r2SCAN gives an O atom (of a hydroxyl; neighbours In at 2.14 Å (which has 5 O), In at 2.16 Å (5 O), Zn at 2.26 Å (5 O); H at 0.984 Å; 0.98 Å from the defect) at interstitial H (charge +1; as a hydroxyl; nearest metals In at 2.6 Å, Zn at 2.6 Å, Ga at 2.7 Å, In at 2.8 Å and Zn at 2.8 Å) in amorphous InGaZnO4 of low density (5.24 g/cm³) (remark: not checked against measurements; a learned potential made the glass; without the cell's charged background, about 0.2 eV higher per unit of positive charge; with the core hole its sign may differ) an O 1s XPS binding energy shift (initial-state approximation) referenced to the mean of all O sites in the defect-free film of 1.19 eV and an O 1s binding energy shift in the initial-state approximation, relative to the same atom without the defect of 1.66 eV.